monoclinic HfO2 [P21/c], In on Hf's site next to a vacancy of O, on the O site with 3 Hf neighbours at a mean 2.08 Å, net spin 1 μB at charge 0 and 0 μB at charge -1
functional: DFT-HSE06
remark: one charge is never the lowest (negative U); one vibration describes it poorly; such barriers missed their lab check, and real ones can be far lower
E_b,n (classical, CC diagram, q = 0 before capture): 0.28 eV
Marcus-theory energy barrier to electron capture, initial charge 0: 0.15 eV